Computed values

Within HSEsol, Fe₂Sr₃O₄I₂ (I4/mmm) is found to have a net magnetization of 0.73 μ_B/atom.
Within MACE-MPA-0 (machine-learned potential), Mo₂VHfN₂ (Amm2) is found to have a ΔH_f of -0.69 eV atom⁻¹.
RhSrNaF₆ (P312) (+0.8% biaxial strain in the (0001) plane) was studied in PBEsol+DMFT, where its max. long-lived d moment (PM state) equals 0.025 Bohr magnetons and its largest equal-time local magnetic moment of any d shell equals 0.780 Bohr magnetons.
BiSn₃InCu₃ (Pmm2) (at 1.5 GPa) was studied in SevenNet-0 (machine-learned potential), where its volume equals 22.5 A^3/atom.